Calculated properties

Compound; Case; Theory; Remark; BE w.r.t. interstitial H at 8.6 Å into Si (BE > 0 if bound, EF = E_VBM of Si) [eV]; Eb (relative to H_i at 8.6 Å depth in Si, EF = EV + Eg/2 of Si, positive if bound) [eV]; Eb (relative to H_i at 8.6 Å depth in Si, EF = EC of Si, positive if bound) [eV]
Si dangling bond (backed by three Si) with added H near the interface of nitrided SiO2 on Si(001); 1.4 angstroms inside the silicon from interface 1; r²SCAN; "one site in one model; a lower structure may be missing; the same calculation in HSE06 missed its lab check"; 2.21; 2.59; 2.40